Calculated properties

water-solvated [WO(C2H4NO2)(OH)2(H2O)] complex, octahedral, doublet, ligand bound by 1 amine N and 1 carboxyl O; ligand, in any protonation state: glycinate by B3LYP-D4/C-PCM with 12 explicit outer waters → total number of HBs accepted from the outer solvating waters 6